tetragonal CrInO4Cl (P4/n, No. 85), (0 0 1) facet | HSE06, with the vacuum from r2SCAN+rVV10 | ionisation potential at the HSE06 level 9.14 eV | depth of the HSE06 conduction band minimum below the vacuum level 5.61 eV